{"formula": "clean (111) facet of Pt", "case": "reaction Hf(NMe2)4 → C8H23HfN4* + H* (by C-H scission; Hf(NMe2)4 = tetrakis(dimethylamido)hafnium) at a full inhibitor layer of ethanol (bound by EtOH → C2H5O* + ½ H2; 4.2 per nm²), less one molecule per cell,, 1.67 nm² cell", "xc": "rev-vdW-DF2//r²SCAN+rVV10", "remark": "not checked against measurements", "ΔE_rxn (separated reactants → adsorbed products) [eV]": -1.83}
{"formula": "dissociation of adsorbed NH2NH into adsorbed NHNH and H on Mo(110)", "xc": "rev-vdW-DF2", "remark": "not checked against measurements", "reaction energy with each species adsorbed separately [eV]": -0.79}
{"formula": "a-InGaZnO4 surface, OH coverage 6.9 nm⁻²", "case": "reaction O-H* + O-BCl2* → (O)2BCl* + HCl (later ligand exchange; following O-H* + BCl3 → O-BCl2* + HCl; the grafted B is bonded to one O and one OH of the surface), 1.16 nm² cell", "xc": "rev-vdW-DF2//r²SCAN+rVV10", "remark": "not checked against measurements; one patch of a glass that a learned potential made; the initial surface has a lower form", "reaction energy to the separated products [eV]": 0.43, "reaction energy with products still adsorbed [eV]": -0.03}
{"formula": "the reaction cod* + O* → cyclo[CH2CH2CHCHCH2CHCHCH]* + OH* on Rh(211)", "case": "cod: 1,5-cyclooctadiene", "xc": "r²SCAN+rVV10//rev-vdW-DF2", "remark": "not checked against measurements; the slab's lower magnetic state isn't used", "reaction energy with each species adsorbed separately [eV]": -0.63}
{"formula": "dissociation of adsorbed CH2CHCHCH2O into adsorbed CH2CHCHCH2 and O on Ru(10-11)", "xc": "r²SCAN+rVV10//rev-vdW-DF2", "remark": "not checked against measurements", "reaction energy with each species adsorbed separately [eV]": -0.89}
{"formula": "surface-fluorinated monoclinic HfO2(-111) (F coverage: 18.3 atoms/nm²)", "case": "ligand transfer F* + SiCl2(CH3)2 → Cl* + SiFCl(CH3)2, which hands Cl to a top Hf atom (originally bonded to 5 F and 3 O), 1.31 nm² cell", "xc": "RPBE//r²SCAN+rVV10", "remark": "not checked against measurements; the ligand ends on another atom; the starting site has a lower form; the surface is metastable, as it has a lower form", "reaction energy from the separated reactants to the separated products [eV]": 0.23}
{"formula": "the reaction Mo(CO)2* → Mo(CO)* + CO* on Mo/N-terminated β-Mo2N(001)", "xc": "RPBE//rev-vdW-DF2", "remark": "this method puts whole depositions too far uphill; the surface itself rearranges", "reaction energy with each species adsorbed separately [eV]": 0.86}
{"formula": "reaction Al(C2H5)* + H* → Al* + C2H6* on Al-terminated θ-CuAl2(001)", "xc": "RPBE//rev-vdW-DF2", "remark": "this method puts whole depositions too far uphill", "reaction energy with each species adsorbed separately [eV]": -0.58}
{"formula": "amorphous Si3N4 film surface with NH2 and NH site densities of 4.3 and 4.3 nm⁻², respectively", "case": "reaction N-H* + HfCl4 → N-HfCl3* + HCl at a full inhibitor layer of methanesulfonic acid (bound by MeSO3H + NH2* → CH3SO3* + NH3; 3.4 per nm²), less one molecule per cell,, 1.16 nm² cell", "xc": "r²SCAN+rVV10", "remark": "not checked against measurements; its edge-sharing tetrahedra may be unusually reactive; one patch of a glass that a learned potential made; the slab has a lower form", "ΔE_rxn (separated reactants → adsorbed products) [eV]": -0.57, "reaction energy from the separated reactants to the separated products [eV]": -0.12}
{"formula": "decomposition of surface-bound Nb(CH3)2Cl to surface-bound Nb(CH3)Cl and CH3 on silicon-terminated NbSi2(10-12)", "xc": "r²SCAN+rVV10//rev-vdW-DF2", "remark": "this method puts whole depositions too far uphill; the surface itself rearranges", "reaction energy with each species adsorbed separately [eV]": -0.70}
{"formula": "amorphous Al2O3 with 7.2×10¹⁴ OH/cm²", "case": "reaction PH2(tBu) → PH(tBu)* + H* (PH2(tBu) = (tert-butyl)phosphine), 1.11 nm² cell", "xc": "optB88-vdW//r²SCAN+rVV10", "remark": "not checked against measurements; one patch of a glass that a learned potential made; the slab has a lower form", "ΔE_rxn (separated reactants → adsorbed products) [eV]": 1.04}
{"formula": "methylated amorphous SiO2 (a model of SiOCH), with 2.8 Si-CH3 and 1.4 OH per nm²", "case": "reaction O-H* + Ge2H6 → O-GeH2(GeH3)* + H2, 1.45 nm² cell", "xc": "ωB97M-V//r²SCAN+rVV10 with a CCSD(T) cluster correction", "remark": "not checked against measurements; one patch of a glass that a learned potential made; the slab may have a lower form", "ΔE_rxn (separated reactants → adsorbed products) [eV]": -0.49, "reaction energy from the separated reactants to the separated products [eV]": -0.43, "byproduct desorption energy, E_des [eV]": 0.07}